r²SCAN run on SrCaIn4As4 (space group P-3m1) finished: shear modulus = 33 GPa, E-modulus = 83 GPa
r²SCAN+rVV10 run on Li2Ca3Ge2Te4Se2 (space group #166) finished: shear modulus = 30 GPa, E-modulus = 74 GPa
r²SCAN+U run on LaCu4Ti2TaO12 (space group P-1) finished: shear modulus = 91.4 GPa, E-modulus = 239 GPa
GGA-PBEsol run on ScMnCo4Sn2 (space group #141) finished: shear modulus = 84 GPa, E-modulus = 216 GPa
r²SCAN run on TaW3 (space group #225) finished: shear modulus = 125 GPa, E-modulus = 329 GPa
r²SCAN+rVV10 run on B8AsP (space group R3m) finished: shear modulus = 167 GPa, E-modulus = 385 GPa
r²SCAN run on ThPt15In2Sn2 (space group P2/m) finished: shear modulus = 59 GPa, E-modulus = 162 GPa
r²SCAN run on Tl8Al6Si6O24ClF (space group P23) finished: shear modulus = 28 GPa, E-modulus = 75 GPa
r²SCAN+rVV10 run on RuSiSe (space group #31) finished: shear modulus = 107 GPa, E-modulus = 262 GPa
r²SCAN run on Y2Zr2O7 (yttrium zirconate) (space group #2) finished: shear modulus = 77 GPa, E-modulus = 197 GPa
r²SCAN+D4 run on 2H-tungsten diselenide finished: shear modulus = 36 GPa, E-modulus = 87 GPa [measured: WSe2 (P63/mmc): Young's modulus = 258.6 GPa (monolayer)]
r²SCAN run on Zr6PtPb (space group #200) finished: shear modulus = 52 GPa, E-modulus = 136 GPa
r²SCAN run on BaMgO2 (space group P3121) finished: shear modulus = 43 GPa, E-modulus = 110 GPa
r²SCAN run on BiVO4 (bismuth vanadate) (space group #5) finished: shear modulus = 21 GPa, E-modulus = 48 GPa
r²SCAN+rVV10 run on Ge5P12Se5 (space group #6) finished: shear modulus = 14 GPa, E-modulus = 35 GPa
r²SCAN+rVV10 run on Cd4SeS3 (space group I-42m) finished: shear modulus = 16 GPa, E-modulus = 43 GPa
r²SCAN+rVV10 run on CuAu-ordered copper aluminum diselenide finished: shear modulus = 30 GPa, E-modulus = 80 GPa
r²SCAN+rVV10 run on Ge4SbTe4 (space group #156) finished: shear modulus = 27 GPa, E-modulus = 66 GPa
r²SCAN run on PtRe2O6 (space group #162) finished: shear modulus = 148 GPa, E-modulus = 374 GPa
GGA-PBEsol run on Zr5BSb3 (space group #193) finished: shear modulus = 86 GPa, E-modulus = 212 GPa
r²SCAN+rVV10 run on RhPS (space group Pca21) finished: shear modulus = 115 GPa, E-modulus = 284 GPa
r²SCAN+rVV10 run on AlSb3 (space group #156) finished: shear modulus = 26 GPa, E-modulus = 66 GPa
r²SCAN run on NbOsSn (space group F-43m) finished: shear modulus = 47 GPa, E-modulus = 129 GPa
r²SCAN run on OsIr7Al8 (space group Pm-3m) finished: shear modulus = 148 GPa, E-modulus = 372 GPa
r²SCAN run on Sc5Ta2B13 (space group Cmcm) finished: shear modulus = 218 GPa, E-modulus = 494 GPa
r²SCAN run on ScGaO3 (space group #33) finished: shear modulus = 70 GPa, E-modulus = 185 GPa
r²SCAN run on ZnBe31O32 (space group #119) finished: shear modulus = 157 GPa, E-modulus = 380 GPa
r²SCAN+rVV10 run on CuCd (space group #221) finished: shear modulus = 33 GPa, E-modulus = 90 GPa
r²SCAN run on MnIr3Al2 (space group P-3m1) finished: shear modulus = 130 GPa, E-modulus = 330 GPa
r²SCAN run on Sr3W2O7 (space group I4/mmm) finished: shear modulus = 73 GPa, E-modulus = 190 GPa
r²SCAN+U run on CaV4O10 (space group Pmm2) finished: shear modulus = 36 GPa, E-modulus = 90 GPa
r²SCAN run on ordered Ta3W0.5Mo2.5N4 (space group #25) finished: shear modulus = 185 GPa, E-modulus = 468 GPa